Simulation summary

crystal	symmetry	functional	remark	result
Co2CeRbCl8	R-3	r2SCAN+U+rVV10	-	theoretical smallest valence-to-conduction band separation at the same k-point 1.21 eV
Ba5P8	C2/m	r2SCAN+rVV10 shifted to the HSE06 gap	-	long-wavelength limit of the optical refractive index n∞ 2.91; optical permittivity ε_opt 8.49; RI at 589 nm 3.41; Δn(λ → ∞) 0.019; Δn at 589 nm 0.159; E_onset (direct absorption, α = 1/μm) 1.68 eV
Ag4Sc2YSi4	Immm	DFT (r2SCAN)	metallic, and in good metals electrons carry most of the heat	ratio of bulk modulus to shear modulus 1.73; compressional wave velocity 5.64 km s⁻¹; speed of sound (transverse waves) 3.22 km s⁻¹; average sound velocity 3.58 km s⁻¹; characteristic Debye temperature Θ 407 K; minimum lattice thermal conductivity κ_min 0.98 W/mK
C32H37BrO5	P1	r2SCAN+rVV10 shifted to the HSE06 gap	-	refractive index for 589 nm light polarised at an angle of 43° to the a-axis 1.61; refractive index at 589 nm at 36° to the c axis 1.76; refractive index at 589 nm in a direction 38° from the b axis 1.83